Simulation summary

## Li2Nb3O3 in P2/m
r2SCAN results
ρ: 6.33 g/cm3
decomposition energy (negative if stable): 105 meV atom⁻¹
cohesive energy E<sub>c</sub>: 5.75 eV/atom
DOS(E<sub>F</sub>): 0.27 per eV per atom

## MgCrN2 in Pna21
r2SCAN results
ρ: 3.72 g/cm3
cohesive energy E<sub>c</sub>: 4.51 eV/atom
DOS(E<sub>F</sub>): 0.106 per eV per atom

## AcCoO<sub>3</sub> in #15
r2SCAN+U results
ρ: 8.94 g/cm3
decomposition energy (negative if stable): -64 meV atom⁻¹

## VSi<sub>2</sub>N<sub>4</sub> in #194
r2SCAN results
ρ: 3.81 g/cm3
decomposition energy (negative if stable): 91 meV atom⁻¹
cohesive energy E<sub>c</sub>: 5.89 eV/atom

## ScIn2N3 in Pc
r2SCAN results
ρ: 6.18 g/cm3
decomposition energy (negative if stable): 100 meV atom⁻¹
cohesive energy E<sub>c</sub>: 4.56 eV/atom
DOS(E<sub>F</sub>): 0.07 per eV per atom

## HfTiFe<sub>3</sub>Ga in #160
r2SCAN results
ρ: 9.04 g/cm3
decomposition energy (negative if stable): 17 meV atom⁻¹
cohesive energy E<sub>c</sub>: 4.96 eV/atom
DOS(E<sub>F</sub>): 0.57 per eV per atom

## CoNi<sub>2</sub>P in #86
r2SCAN+rVV10 results
ρ: 8.07 g/cm3
decomposition energy (negative if stable): 53 meV atom⁻¹
cohesive energy E<sub>c</sub>: 4.96 eV/atom
DOS(E<sub>F</sub>): 0.49 per eV per atom

## Fe3SnSi in R-3m
r2SCAN results
ρ: 7.13 g/cm3
decomposition energy (negative if stable): 121 meV atom⁻¹
cohesive energy E<sub>c</sub>: 4.44 eV/atom
DOS(E<sub>F</sub>): 0.42 per eV per atom

## Y<sub>2</sub>TiSnO<sub>6</sub> in #11
r2SCAN+rVV10 results
ρ: 5.22 g/cm3
decomposition energy (negative if stable): 44 meV atom⁻¹
cohesive energy E<sub>c</sub>: 6.72 eV/atom

## Cu<sub>3</sub>NiO<sub>5</sub> in #12
r2SCAN+U results
ρ: 5.74 g/cm3
decomposition energy (negative if stable): 96 meV atom⁻¹
DOS(E<sub>F</sub>): 0.24 per eV per atom

## BeSiN<sub>2</sub> in #166
r2SCAN results
ρ: 3.89 g/cm3
decomposition energy (negative if stable): 555 meV atom⁻¹
cohesive energy E<sub>c</sub>: 5.36 eV/atom
experiment: BeSiN2 (wurtzite, P63mc): density 3.24 g/cm³ (calculated from lattice parameters, X-ray)

## VCr<sub>3</sub>Ni<sub>3</sub> in #11
r2SCAN results
ρ: 7.64 g/cm3
decomposition energy (negative if stable): 80 meV atom⁻¹
cohesive energy E<sub>c</sub>: 4.20 eV/atom
DOS(E<sub>F</sub>): 0.62 per eV per atom

## AgCuSF<sub>6</sub> in #1
r2SCAN+rVV10 results
ρ: 4.39 g/cm3
decomposition energy (negative if stable): 25 meV atom⁻¹
cohesive energy E<sub>c</sub>: 3.38 eV/atom

## CsAgS in #129
r2SCAN results
ρ: 5.37 g/cm3
decomposition energy (negative if stable): 86 meV atom⁻¹
cohesive energy E<sub>c</sub>: 2.91 eV/atom

## Sc<sub>2</sub>Be<sub>3</sub>C<sub>3</sub> in #194
r2SCAN results
ρ: 3.33 g/cm3
decomposition energy (negative if stable): -38 meV atom⁻¹
cohesive energy E<sub>c</sub>: 5.80 eV/atom

## BeWN<sub>2</sub> in #58
r2SCAN results
ρ: 10.30 g/cm3
decomposition energy (negative if stable): 11 meV atom⁻¹
cohesive energy E<sub>c</sub>: 6.24 eV/atom

## Mn3FeGe3 in P4/nmm
r2SCAN results
ρ: 6.93 g/cm3
decomposition energy (negative if stable): 157 meV atom⁻¹
cohesive energy E<sub>c</sub>: 3.72 eV/atom
DOS(E<sub>F</sub>): 0.62 per eV per atom

## NbMn<sub>3</sub>C in #129
r2SCAN results
ρ: 6.82 g/cm3
decomposition energy (negative if stable): 21 meV atom⁻¹
cohesive energy E<sub>c</sub>: 4.99 eV/atom
DOS(E<sub>F</sub>): 0.69 per eV per atom

## Bi<sub>2</sub>Sb<sub>2</sub>TeSe<sub>5</sub> in #2
r2SCAN+rVV10 results
ρ: 6.46 g/cm3
cohesive energy E<sub>c</sub>: 2.98 eV/atom

## LiCuBeSiO<sub>4</sub> in #82
r2SCAN+rVV10 results
ρ: 3.89 g/cm3
decomposition energy (negative if stable): 87 meV atom⁻¹
cohesive energy E<sub>c</sub>: 5.63 eV/atom

## CuHf<sub>2</sub>O<sub>5</sub> in #2
r2SCAN results
ρ: 8.25 g/cm3
decomposition energy (negative if stable): 208 meV atom⁻¹
cohesive energy E<sub>c</sub>: 6.69 eV/atom

## Ga<sub>2</sub>TiO<sub>4</sub>Se in #62
r2SCAN+U+rVV10 results
ρ: 5.15 g/cm3
decomposition energy (negative if stable): 58 meV atom⁻¹

## Na<sub>2</sub>CoAlO<sub>4</sub> in #13
r2SCAN results
ρ: 4.36 g/cm3
decomposition energy (negative if stable): 14 meV atom⁻¹
cohesive energy E<sub>c</sub>: 4.92 eV/atom

## ScPS<sub>4</sub> in #12
r2SCAN+rVV10 results
ρ: 2.50 g/cm3
decomposition energy (negative if stable): 14 meV atom⁻¹
cohesive energy E<sub>c</sub>: 4.42 eV/atom

## ZrW in #166
r2SCAN results
ρ: 11.56 g/cm3
decomposition energy (negative if stable): 34 meV atom⁻¹
cohesive energy E<sub>c</sub>: 6.90 eV/atom
DOS(E<sub>F</sub>): 0.71 per eV per atom

## MnPoO<sub>3</sub> in #62
r2SCAN+U results
ρ: 7.90 g/cm3
decomposition energy (negative if stable): 36 meV atom⁻¹

## MgHf<sub>2</sub>Ta<sub>4</sub>N<sub>8</sub>H<sub>2</sub> in #164
r2SCAN results
ρ: 11.59 g/cm3
decomposition energy (negative if stable): 58 meV atom⁻¹
cohesive energy E<sub>c</sub>: 6.55 eV/atom
DOS(E<sub>F</sub>): 0.02 per eV per atom

## Ca<sub>3</sub>LaMnBi<sub>5</sub> in #166
r2SCAN results
ρ: 6.75 g/cm3
decomposition energy (negative if stable): 93 meV atom⁻¹
cohesive energy E<sub>c</sub>: 3.23 eV/atom
DOS(E<sub>F</sub>): 0.19 per eV per atom

## SrZnO in P4/nmm
r2SCAN results
ρ: 5.51 g/cm3
decomposition energy (negative if stable): 167 meV atom⁻¹
cohesive energy E<sub>c</sub>: 3.86 eV/atom
DOS(E<sub>F</sub>): 0.14 per eV per atom

## CeMnFeB<sub>6</sub> in #47
r2SCAN results
ρ: 6.38 g/cm3
decomposition energy (negative if stable): 4 meV atom⁻¹
cohesive energy E<sub>c</sub>: 5.98 eV/atom
DOS(E<sub>F</sub>): 0.26 per eV per atom

## Ba2Sr2MnFeTa2O12 in P-4m2
r2SCAN results
ρ: 7.11 g/cm3
decomposition energy (negative if stable): 22 meV atom⁻¹
cohesive energy E<sub>c</sub>: 6.24 eV/atom

## BaCuCdAlSe4 in I-4
r2SCAN+rVV10 results
ρ: 5.38 g/cm3
decomposition energy (negative if stable): 59 meV atom⁻¹
cohesive energy E<sub>c</sub>: 3.90 eV/atom